Computed values

the gas-phase dissociative electron attachment e⁻ + SiHEt2 → SiHEt⁻ + C2H5 was studied in ωB97M-V//ωB97X-D3(BJ) (remark: not checked against measurements), where its thermochemical threshold energy at 0 K equals 1.77 eV.